Simulation summary

1. V3Si2C2N3 in R3m: r2SCAN (remark: doubtful) volume 8.9 Å^3/atom
2. Co2VSi in #225: r2SCAN ΔHf -0.48 eV per atom
3. Ti4Mo3 in Cm, -2% biaxial strain in the (010) plane: r2SCAN longest Mo–neighbour distance in the first coordination sphere 3.276 angstrom, (010) out-of-plane strain 1.661 %
4. CaNiF6 in R-3, +1.2% biaxial strain in the (11-20) plane: PBEsol volume 13.0 Å^3/atom